DFT results

With PBEsol, we obtain for intermetallic Sc4PdZnGa2 (space group R-3m) an incompressibility of 95 GPa.

With r²SCAN+D3(BJ), we obtain for a Si_Al center (site 1 of 2) in intermetallic Ta2Ru5Al3 (space group P-1) (substituted fraction x = 1/9) a substitution energy of -0.07 eV.

With HSE06, we obtain for the (110) surface of Cs2KIrH6 (space group Fm-3m) (12.4 Å film) a geometric slab thickness excluding atomic radii of 11.47 Å and a minimum interatomic distance of 1.651 Å.

Calculations on the (11-20) surface of Zr2AlN (space group R-3m) (6.4 Å film) with optB88-vdW yield a DOS near EF (about ±0.2 eV) of 0.616 states/eV per atom.

Calculations on CaAg2SnS4 (space group I-42m) with LDA yield a theoretical largest gap near EF of 0.987 eV and a theoretical E_LUMO − E_HOMO of 0.987 eV.

Calculations on a Va_Hf× center in Hf2Nb2VC5 (hafnium niobium vanadium carbide) (space group R-3m) (supercell size: 40 atoms) with HSE06 yield a DOS near EF (about ±0.4 eV) of 0.202 states/eV per atom.

With MS-PBEl, we obtain for an Al_i× center in ordered In0.5Al0.5P (space group Aem2) (32-atom supercell, referenced to the pure elements) (remark: doubtful: it includes the strain energy of another functional's geometry) a formation enthalpy of 3.88 eV.

With rev-vdW-DF2, we obtain for NbW3SSe7 (space group Pm) a DOS near EF (about ±0.4 eV) of 0.346 states/eV per atom.

Calculations on an intermetallic CoAgCu(110) slab (space group C2/m) (d_slab = 10.1 Å) with r²SCAN+rVV10 (remark: doubtful: it includes the strain energy of another functional's geometry) yield a surface energy σ of 1.75 J m-2.

Calculations on a F_O center in La9Al3O2 (lanthanum aluminum oxide) (space group P-3m1) (substituted fraction x = 1/4) with optPBE-vdW (remark: doubtful: it includes the strain energy of another functional's geometry) yield a substitution energy of 1.01 eV.

With rigid-ion Morse (force field), we obtain for a Mg2Sn2GeO8(100) slab (space group C2/m) (d_slab = 10.0 Å) a surface energy σ of 0.86 J m-2.

Calculations on S substituting for O (site 3 of 4) in Rb4CuSi2O7 (space group P-1) (1 in 14) with PBEsol+SOC yield a total spin magnetic moment of the cell of 1.997 Bohr magnetons, a largest local magnetic moment (spin contribution) of 0.522 Bohr magnetons and a maximum absolute site-resolved orbital moment m_orb of 0.044 Bohr magnetons.

Calculations on the (100) surface of Ag8As (silver arsenide) (space group I4/mmm) (d_slab = 17.3 Å) with PBEsol yield a WF of 4.22 eV.

With PBEsol, we obtain for a Ge_i× center in SnGe5Si8 (space group R3m) (supercell size: 42 atoms) a DOS near EF (about ±0.4 eV) of 0.148 states/eV per atom.

Calculations on the (101) surface of ScZrTe (space group P4/nmm) (10.9 Å film) with PET-OMat-S (machine-learned potential) yield a surface energy σ of 1.20 J m-2.

Calculations on an intermetallic Ir5Rh4(010) slab (space group Immm) (d_slab = 8.1 Å) with SevenNet-l3i5 (machine-learned potential) yield a surface energy σ of 2.30 J m-2.

Calculations on a Pt_Ni center in intermetallic YNi4Zn8 (space group C2/m) (substituted fraction x = 1/8) with r²SCAN yield a substitution energy of -0.91 eV.

Calculations on SrFeO6I (space group P312) with PET-OMat-S (machine-learned potential) (remark: not the ground state) yield a lowest optical phonon frequency at Γ (imaginary shown as negative) of 114.2 cm⁻¹.

Calculations on a Ti_Lu center in LuAG (Lu3Al5O12) (substituted fraction x = 1/12) with PBEsol yield a theoretical E_LUMO − E_HOMO of 0.336 eV.

Calculations on a Va_Sc× center in intermetallic ScMn2Al5 (space group I4/mmm) (supercell size: 32 atoms) with WC yield a DOS near EF (about ±0.4 eV) of 0.553 states/eV per atom, a spin polarization near the Fermi level of -16.89 %, a total spin magnetic moment of the cell of 19.69 Bohr magnetons and a largest local magnetic moment (spin contribution) of 2.513 Bohr magnetons.

Calculations on an intermetallic ZrCo2Ni4(101) slab (space group I4/mmm) (d_slab = 11.0 Å) with HISS yield a theoretical bandgap of 0.00 eV.

Calculations on intermetallic LaScPd2 (space group P4/mmm) with r²SCAN yield a DOS near EF (about ±0.2 eV) of 0.874 states/eV per atom and a mean Fermi velocity ⟨vF⟩ of 4.410 10⁵ m/s.

With SG4, we obtain for a BaTeS3(001) slab (space group Pnma) (d_slab = 11.0 Å) (remark: doubtful: it includes the strain energy of another functional's geometry) a surface energy σ of 0.23 J m-2.

Calculations on Co2Ti3Ge4 (space group C2/m) with mBEEF yield a theoretical bandgap of 0.00 eV.